Computed values

rev-vdW-DF2 run on the reaction Co(tmeda)Cl* → CoCl* + tmeda* on Co(0001), tmeda: tetramethylethylenediamine (remark: this method puts whole depositions too far uphill; a pose with a barely broken bond is lower) finished: ΔE_rxn (species adsorbed separately) = 0.47 eV
HSE06-D3(BJ)//r2SCAN+rVV10 with a ωB97M-V cluster correction run on Si(100)-(2×1), with one H on each dimer atom, etch step F(g) → F (on its neighbour Si), with the surface's Si-Si parted (the first reaction of F• near the Si-Si back bond of (*Si)2(*SiH)SiF), 1.18 nm² cell (remark: not checked against measurements; its electronic state is in doubt) finished: energy change from the separated reactants to the product = -3.23 eV
optB88-vdW//rev-vdW-DF2 run on elementary step CHCHC* → CHC* + CH* on Ir(211) at an O precoverage of 5.5 nm⁻², slab area 1.09 × 10⁻¹⁴ cm² per cell (remark: not checked against measurements) finished: ΔE_rxn (species adsorbed separately) = -0.23 eV
ωB97M-V//r2SCAN+rVV10 run on α-cristobalite SiO2(101) with single silanols (one OH per surface Si) at 4.9 per nm², reaction O-AlMe2* + O3 → O-AlMe(OOOMe)* (oxidant's insertion; following O-H* + AlMe3 → O-AlMe2* + CH4; the grafted Al is bonded to one O and one OH of the surface), slab model with a 1.63 nm² lateral cell (remark: not checked against measurements) finished: energy change on going from the separated reactants to the product = -3.46 eV, reaction energy relative to the separated reactants, product at the best site found = -3.95 eV
optB88-vdW//rev-vdW-DF2 run on decomposition of C2H5* into C2H4* and H* over the Mo/Si-terminated (110) facet of MoSi2 in its tetragonal phase (remark: not checked against measurements) finished: ΔE_rxn (species adsorbed separately) = 0.00 eV
rev-vdW-DF2 run on decomposition of chemisorbed or physisorbed Hf(NH)I3 to surface-bound HfNI3 and H on Hf/N-terminated HfN(100) (remark: this method puts whole depositions too far uphill) finished: ΔE_rxn (species adsorbed separately) = 0.37 eV
r2SCAN+rVV10//rev-vdW-DF2 run on the reaction Si2H6* + I* → SiH3SiH2* + HI* on Si-terminated HfSi(210) (axes b < c < a) (remark: not checked against measurements; an adsorbate has partly split) finished: ΔE_rxn (species adsorbed separately) = 1.11 eV
optB88-vdW//rev-vdW-DF2 run on reaction Zr(CH3)2(Cp)* → Zr(CH3)(Cp)* + CH3* on Al-terminated D023-ZrAl3(110) (remark: this method puts whole depositions too far uphill) finished: ΔE_rxn (species adsorbed separately) = -0.40 eV